{"formula": "SrCaTi2F12", "sg": "R-3m", "xc": "PET-MAD-S 1.6 (machine-learned potential)", "remark": "doubtful: the cell and its end members may not have kept one structure", "mixing energy relative to SrTiF6 and CaTiF6 in the R-3m structure [meV per atom]": -2.499}